First-principles data

At the r2SCAN+rVV10 level, HF adsorbed on bare monoclinic HfO2(-111) (coverage 0.76 per nm², reacted: split into F (on Hf) and H (on O), 1 F-H bond opened) shows a minimum F-Hf distance between adsorbate F and surface Hf of 1.97 Å, a minimum H-O distance between adsorbate H and surface O of 0.97 Å and a length of the shortest O-H···F H-bond, measured from the surface H atom to the acceptor of 1.98 Å.